{"formula": "V2Zn2C", "sg": "No. 166", "xc": "rMS-RPBEl", "formation energy [eV/atom]": -0.27}
{"formula": "CrGa2S4", "sg": "No. 164", "case": "+0.75% biaxial strain in the (0001) plane", "xc": "r2SCAN+rVV10", "lowest optical phonon at the zone centre (negative if imaginary) [cm⁻¹]": -258.1}
{"formula": "BaNb2O6", "sg": "No. 55", "xc": "N12", "remark": "doubtful", "hole mass (harmonic mean over directions) [m_e]": 2.003}
{"formula": "CuGa3As2Se2", "sg": "No. 115", "xc": "DFT (PBEsol)", "bulk modulus [GPa]": 69}